Simulation summary

amorphous InGaZnO4 of low density (5.53 g/cm³), O atom (neighbours Ga at 1.83 Å (which has 4 O), Ga at 1.87 Å (3 O), Zn at 1.90 Å (4 O); 3.48 Å from the defect) at an O vacancy (charge 0; the missing O was bonded to 3 In and 1 Ga; nearest metals In at 1.5 Å, Ga at 1.8 Å, In at 2.6 Å, In at 2.7 Å and Ga at 3.2 Å) by r²SCAN (remark: such values missed their lab check; a learned potential made the glass; includes a lasting rearrangement of the glass) -> ¹⁷O quadrupolar coupling constant C_Q 5.61 MHz, asymmetry parameter of the nuclear quadrupole interaction 0.55